DFT results

Within r2SCAN+rVV10//rev-vdW-DF2, the reaction CH2C* → CH2* + C* on N-terminated ε-TaN(10-11) (remark: not checked against measurements) is found to have a reaction energy relative to isolated adsorbed species, without coadsorbate interactions of 0.33 eV.
A Ni atom occupying a Cu lattice site in AlCu (space group C2/m) (the 2a Cu site, cell with β = 125°) was studied in RPBE (remark: not checked against measurements), where its E_f − E_f,min for Ni sites, Cu-rich limit bounded by zero native defect formation energy equals 0.13 eV, its E_f − E_f,min for Ni sites, Al-rich limit bounded by zero native defect formation energy equals 0.13 eV and its formation energy relative to the most stable Ni site, at the midpoint of the chemical potential range equals 0.13 eV.
Within GGA-PBEsol, an anatase TiO2 supercell of 8 formula units with 1 Ti replaced by In and 1 H added interstitially (lowest arrangement found, stress-free, space group Cm, the ideal anatase cell's axes a ≤ b) (remark: not checked against measurements) is found to have a lattice parameter a of 3.768 Å, a unit-cell edge length b of 3.827 Å, a unit cell parameter c of 9.831 Å and a V_f.u. of 35.44 Å^3.
C on N's site next to a vacancy of N in wurtzite AlN (space group P63mc) (charge +3, spin 1/2, about Cs symmetry) was studied in DD-PBE0 on HSE06 geometries, where its integrated spin density summed over all Al sites equals 0.12 electrons, its integrated spin density summed over all C sites equals 0.64 electrons and its integrated spin density summed over all N sites equals 0.25 electrons.
Within r²SCAN, an O atom (neighbours Ga at 1.76 Å (which has 4 O), Zn at 1.96 Å (3 O), Zn at 1.97 Å (3 O); 2.61 Å from the defect) at an O vacancy holding two H (charge 0; as two H on metals; the missing O was bonded to 1 In and 3 Zn; nearest metals Zn at 1.9 Å, In at 2.0 Å, Zn at 2.1 Å, Zn at 2.9 Å and Zn at 3.1 Å) in amorphous InGaZnO4 with a low mass density of 4.75 g cm⁻³ (remark: not checked against measurements; a learned potential made the glass; with the core hole its sign may differ) is found to have an initial-state contribution to the O 1s binding energy shift from the average over O atoms in the defect-free film of -0.61 eV and an O 1s BE shift (initial state only, same atom, defective minus pristine) of -0.48 eV.
Within RPBE on rescaled rev-vdW-DF2 geometries, O penetration into Rh(111) (the most weakly bound atom of an adsorbed layer of 10.6 O atoms/nm² (6 per cell), with the others left on the surface, from its most stable site on the surface to that up to 2.15 Å deep) (remark: not checked against measurements; the saddle leads to a state with a displaced host atom) is found to have an overall energy barrier without zero-point correction of 2.06 eV.
The reaction O-H* + EtI → O-C2H5* + HI (EtI = iodoethane) on a-Al2O3 (7.2 OH/nm²) (1.11 nm² cell) was studied in r2SCAN+rVV10 (remark: this method missed its lab check on barriers; one patch of a glass that a learned potential made; other bonds change too; the slab has a lower form), where its energy barrier with respect to the adsorbed state equals 0.85 eV, its transition-state energy relative to the separated reactants equals 0.20 eV and its maximum barrier from a local minimum on the reaction path equals 1.10 eV.
Within PBEsol ΔSCF on r2SCAN+rVV10 geometries, an O atom (bonded to Ru) of intact adsorbed RuO4 on clean Mo(110) (coverage 0.89 per nm²) (remark: not checked against measurements; partly dissociated, with a bond stretched by over 18%; at best metastable, as a reacted form is lower; a charge-transfer final state, so the main line may lie higher) is found to have an O 1s binding energy shift relative to O bonded to Ru in gas-phase RuO4 (work function of the adsorbate-free surface added) of -4.51 eV.
The reaction HfCp(NMe2)3 → C11H22HfN3* + H* (by C-H scission; HfCp(NMe2)3 = (cyclopentadienyl)tris(dimethylamido)hafnium) at a full inhibitor layer of ethanol (bound by EtOH → C2H5O* + ½ H2; 4.7 per nm²), less one molecule per cell, on bare Cu(111) (1.48 nm² cell, gas at 10 Pa) was studied in transition-state theory on r2SCAN+rVV10 (remark: not checked against measurements; the inhibitors move aside, over an unknown barrier; with estimated vibrations), where its log10 A (s⁻¹), reaction from the adsorbed state, 250 °C equals 12.7 and its common logarithm of the forward reaction rate coefficient (per second, from the adsorbed state) at 250 °C equals 2.2.
Within B3LYP-D4/C-PCM, Si–N bond rupture upon H3PO4 attack on the silicon nitride model compound Si(NH2)3-NHSiH3 in aqueous media (3 further explicit waters, etchant at 1 mol/L, associative path) (remark: this method missed its lab check; probably overstates the barrier, as another protonated group would leave first; ωB97M-V's Si-N barriers are far below those from measured etch rates) is found to have a ΔG at 25 °C from the lower to the upper of the two points defining the ωB97M-V barrier of 41.1 kJ/mol.
Co substituting for S in free-standing monolayer 2H-WS2 was studied in HSE (remark: such sites, shapes and spins missed their lab check), where its spin magnetic moment per supercell, charge state +1 equals 2 Bohr magnetons, its nearest-neighbor Co–W distance in charge state +1 equals 2.65 Å, its Co Bader charge, charge state +1 equals 0.34 e, its nearest-neighbor Co–W distance in charge state 0 equals 2.55 Å, its Co Bader charge, charge state 0 equals 0.26 e and its nearest-neighbor Co–W distance in charge state -1 equals 2.51 Å.
an O vacancy in amorphous In-Ga-Zn oxide (In:Ga:Zn = 5:1:6) (162-atom sample no. 2) was studied in HSE06 (relaxed in HSE06) + transition-state theory with r2SCAN prefactors (remark: a learned potential made the glass; not checked against measurements; corrected for the glass's own relaxation), where its log10 D (cm²/s) at 100 °C, q = +2 equals -20.7, its log10 D (cm²/s) at 200 °C, q = +2 equals -16.3, its log10 D (cm²/s) at 300 °C, q = +2 equals -13.5 and its log10 D (cm²/s) at 400 °C, q = +2 equals -11.5.
Within rev-vdW-DF2 on r2SCAN+rVV10 geometries, one He atom in non-crystalline GeS2 (at one cell's bottleneck, in a ring of 9 Ge and 9 S atoms, centred 2.38 Å from the nearest atom of the undisturbed glass, closest contact He to S 2.76 Å) (remark: not checked against measurements; a learned potential made the glass) is found to have an E_a for permeation (highest transition state on the easiest route through the glass vs. the free gas) of 0.25 eV and an energy barrier for diffusion along the easiest path through the glass (highest point minus lowest-energy site) of 0.29 eV.
the gas-phase reaction SnH3(NEtMe) → SnH3(NHMe) + C2H4 was studied in ωB97M(2)//PBE0-D3(BJ) (remark: not checked against measurements), where its molar enthalpy of reaction, Δ_rH_m, at 298 K equals 80.6 kJ/mol.
Within r2SCAN+rVV10, a freestanding anatase (I41/amd) TiO2 (101) slab with 4 cation layers (2×1 cell, with 2 HCl taken up on each face per 39 Å² cell) (remark: not checked against measurements; these methods wrongly put other TiO2 phases below rutile) is found to have a 0 K formation energy E_f relative to bulk rutile (P42/mnm) and HCl(g) of -78.9 meV per cation and a total energy of the uncleaved crystal relative to that of bulk rutile (space group P42/mnm) of -4.3 meV per cation.
Within HSE06 on r2SCAN geometries, an O atom (bonded to 3 In; 3.82 Å from the defect) at an O vacancy holding two H (charge +2; as one H on metal and a hydroxyl; the missing O was bonded to 3 In and 1 Zn; nearest metals In at 1.9 Å, In at 2.3 Å, Zn at 2.6 Å, In at 2.8 Å and In at 3.4 Å) in non-crystalline In–Ga–Zn oxide with [In]:[Ga]:[Zn] = 10:1:1 (remark: such values missed their lab check; a learned potential made the glass; the sign means little, as η is near 1) is found to have a ¹⁷O quadrupole coupling C_Q (eQV_zz/h) of 4.65 MHz.
Within ωB97M-V/SMD//B3LYP-D4, aqueous-phase Sn–O bond breaking by the OH⁻ anion in tin silicate modeled by the Sn(OH)3-OSi(OH)3 cluster (3 further explicit waters, etchant at 1 mol/L, hydrolysis) (remark: this method missed its lab check; includes the metal's uptake of water; the metal may hold too few waters; forms with a further bridge, which can be much lower, were left out) is found to have an electronic energy of the reactant complex relative to the isolated reactants of -190.0 kJ/mol and an E_el(product complex) − E_el(separated reactants) of -168.9 kJ/mol.
Within r2SCAN-D4//ωB97X-D3(BJ), the gas-phase ion-pair process e⁻ + CH2CHO → HCO⁺ + CH2⁻ + e⁻ (parent molecule: vinoxy radical) (remark: not checked against measurements) is found to have a reaction threshold energy from thermochemistry at 0 K of 12.05 eV.
Si-terminated NiSi2(111) slab with adsorbed cyclo[CH(SiCl2)CHCHCHCH] was studied in rev-vdW-DF2, where its shortest Si-Si bond length at the adsorbate/surface interface equals 2.30 Å, its closest C(ads)–Si(surf) contact equals 2.01 Å, its longest Cl–Si bond in the adsorbed species equals 2.09 Å, its silicon–carbon bond length in the adsorbate equals 1.88 Å and its longest carbon-carbon bond length in the adsorbate equals 1.56 Å.
gaseous TaEt4 was studied in PBE0-D3(BJ), where its interatomic distance between the central tantalum atom and the carbon atom of the ligand equals 2.137 Å, its q_IAO of the central Ta equals 1.32 e and its central-atom Ta charge from Bader charge analysis equals 2.03 e.
bond cleavage in MoO2Cl* yielding MoOCl* and O* on the Mo/N-terminated (001) facet of β-phase Mo2N was studied in r2SCAN+rVV10//rev-vdW-DF2 (remark: this method puts whole depositions too far uphill), where its reaction energy relative to isolated adsorbed species, without coadsorbate interactions equals 0.26 eV.
Within r2SCAN+rVV10, P42/nmc tetragonal Hf0.5Zr0.5O2 containing 18.8% silicon on the metal sites (stress-free, one quasi-random Hf13Zr13Si6O64 cell) (remark: the tetragonal cell is distorted, and is tetragonal only on average; the cell is held, and may deform if free) is found to have an effective infrared-active mode frequency of 291 1/cm.
Within r²SCAN, monoclinic P21/c ZrO2 with 6.25% cation-site Y doping and 1.56% of O sites vacant for charge compensation (clamped to the polar phase's (001) plane at +2% biaxial strain, in its own lowest orientation, one quasi-random Zr30Y2O63 cell) (remark: not checked against measurements) is found to have a relative energy with respect to the ferroelectric Pca2_1 film of -73.1 meV per formula unit.
the gas-phase dissociative electron attachment e⁻ + Rh(Me-amd)(cod) → Rh(cod)⁻ + Me-amd (Me-amd: N,N'-dimethylacetamidinato, cod: 1,5-cyclooctadiene) was studied in B2GP-PLYP-D3(BJ)//ωB97X-D3(BJ) (remark: not checked against measurements; a ground state's spin is unsure), where its reaction threshold energy from thermochemistry at 0 K equals 3.84 eV.
the gas-phase dissociation CrOCl2 → CrOCl + Cl was studied in r2SCAN-D4//ωB97X-D3(BJ) (remark: not checked against measurements), where its BDE at 0 K equals 3.85 eV.
Within PBEsol (partly with r2SCAN force constants) + T-matrix and Boltzmann transport, a Li interstitial in cubic boron monoarsenide (charge +1, no free-carrier scattering, 1e20 defects/cm³) (remark: the same calculation in r2SCAN missed its lab check on dopants that give free carriers) is found to have a drop in κ_lat at T = 300 K of 76 % and a thermal resistivity increment ΔW (300 K) of 2.5 m K/kW.
the reaction 1/2 [IrCl3]2(g) + 3/4 N2H4(g) → Ir(s) + 3/4 N2(g) + 3 HCl(g) was studied in r2SCAN+rVV10//rev-vdW-DF2 (remark: this method missed its lab check, putting depositions too far uphill), where its reaction energy (electronic) equals -2.06 eV, its reaction free energy at 200 °C with each gas at 1 bar equals -4.00 eV, its reaction free energy at 300 °C with each gas at 1 bar equals -4.33 eV and its reaction free energy at 400 °C with each gas at 1 bar equals -4.66 eV.
Zn13Rh (space group C2/m) was studied in optB88-vdW//rev-vdW-DF2 (remark: not checked against measurements), where its ΔE_f equals -0.12 eV atom⁻¹.
Within ωB97M-V//ωB97X-D3(BJ), the dissociation of gas-phase TaH2Cl2⁺ into TaHCl2⁺ and H (remark: not checked against measurements) is found to have a dissociation energy (T = 0 K) of 3.06 eV.
Within B3LYP-D4/C-PCM, the first transition state in the aqueous cleavage of the Si-O bond of Si(OH)2-O in the ring Si(OH)2O(Si(OH)2O) (a cluster model of strained SiO2) by H3PO4 (3 further explicit waters, etchant at 1 mol/L, associative path; at this point: Si-O forms) (remark: a structure keeps a stray imaginary mode) is found to have a r(Si–O_leaving) of 1.690 Å, an absolute value of the imaginary frequency of 57 1/cm, a Si···O distance for the bond being formed of 2.905 Å and an entering group–reaction centre–leaving group angle of 81 deg.
Ba-doped, O-deficient tetragonal Hf0.5Zr0.5O2 (P42/nmc) with Ba on 6.25% of cation sites and compensating vacancies on 3.12% of O sites (clamped to the polar phase's (111) plane at +2% biaxial strain, in its own lowest orientation, one quasi-random Hf15Zr15Ba2O62 cell) was studied in GGA-PBEsol (remark: the same calculation in r2SCAN+rVV10 missed its lab check; the tetragonal cell is distorted, and is tetragonal only on average), where its mean static dielectric constant at fixed strain equals 37.2, its out-of-plane static permittivity at fixed strain, fourfold axis about 55° from the film normal equals 29.5, its smallest eigenvalue of the static ε_r tensor at zero strain change equals 26.6, its intermediate principal clamped static permittivity ε^S equals 31.5 and its highest principal static k value at fixed strain equals 53.3.
GeI3 → GeI2 + I (gas phase) was studied in B2GP-PLYP-D3(BJ)//ωB97X-D3(BJ) (remark: not checked against measurements), where its BDE at 0 K equals 1.11 eV.